Computed values

When barium tantalum oxide (BaTaO3) in Pm-3m, cubic is calculated with r2SCAN meta-GGA, the computed bandgap energy is 0.00 eV. We ran r²SCAN+rVV10 on Cs3LiZnGaSb3 in P-6 and found that its computed bandgap energy is 1.02 eV. We ran HSE06 hybrid DFT on Sn2Ge3Te5 in R3m, rhombohedral and found that its computed bandgap energy is 0.64 eV. We ran HSE06 hybrid DFT on Sr4Dy2NiGa2O11 in C2/m, monoclinic (remark: 4f levels left out) and found that its computed bandgap energy is 4.23 eV. In the lab, HfO2 (phase not stated) shows a band gap of 5.8 eV. When anatase HfO2 in I41/amd is calculated with G0W0 with spin-orbit coupling, the computed bandgap energy is 6.89 eV. We ran HSE06 hybrid DFT on indium disilicate in C2/m, monoclinic and found that its computed bandgap energy is 4.75 eV. When SiAs5 in P2/m, monoclinic is calculated with HSE06 hybrid DFT, the computed bandgap energy is 0.92 eV. We ran r2SCAN meta-GGA on Cu2GeSb in P-6m2, hexagonal and found that its computed bandgap energy is 0.00 eV. We ran HSE06 hybrid DFT on Ca3Ta4Nb2O12 in Pmm2 and found that its computed bandgap energy is 1.97 eV. In the lab, MgTe (phase not stated) shows a band gap of 3.5 eV (approximate value). We ran HSE06+D3 on magnesium telluride in R3m, rhombohedral and found that its computed bandgap energy is 3.53 eV. We ran HSE06 hybrid DFT on AgMnO4 in I41/a and found that its computed bandgap energy is 1.40 eV. We ran r2SCAN meta-GGA on Ba2La2Nd2Mg3HfTa2O18 in P-1, triclinic (remark: 4f levels left out) and found that its computed bandgap energy is 4.55 eV. When lithium iridium hydride (Li2IrH3) in Immm, orthorhombic is calculated with DFT (PBEsol), the computed bandgap energy is 0.00 eV. When orthorhombic zinc tin nitride in Pna2_1, orthorhombic is calculated with HSE06 hybrid DFT, the computed bandgap energy is 1.36 eV. We ran HSE06 hybrid DFT on CuHgCdInS4 in I-4, tetragonal and found that its computed bandgap energy is 1.10 eV. We ran r²SCAN+U on Ni2Ga2Ge2O9 in P-3c1, trigonal and found that its computed bandgap energy is 2.23 eV.